- Mg-doped BAs (F-43m, 6.25% of B sites substituted, 2.3×10²¹ cm⁻³), periodically repeated neutral dopants, lattice constants fixed at the undoped r2SCAN values, no SOC: TASK on r2SCAN geometries (remark: the same calculation in HSE06 missed its lab check) optical effective mass (undoped host with as many holes in rigid bands) 0.342 m_e, unscreened plasma energy (undoped host with as many holes in rigid bands) 3.03 eV
- orthorhombic (Pca2_1) Hf0.5Zr0.5O2(001) ferroelectric capacitor with Ta-terminated TaN(111) electrodes at zero bias, 8 cation planes thick, ordered alloy, rock-salt TaN strained to fit the film, abrupt single-domain model, polarization counted from cubic fluorite, with 1/2 N added for each outermost cation at its top interface, polarized away from the top interface, at the interface that the polarization points away from: r2SCAN+rVV10 (remark: not checked against measurements; an electrode reconstructed) areal density of contacts from the film's Hf to the electrode's Ta 11.4 per nm², shortest length of contacts from the film's Hf to the electrode's Ta 3.08 Å, mean length of contacts from the film's Hf to the electrode's Ta 3.49 Å, areal density of contacts from the film's Zr to the electrode's Ta 11.4 per nm², shortest length of contacts from the film's Zr to the electrode's Ta 3.10 Å, mean length of contacts from the film's Zr to the electrode's Ta 3.46 Å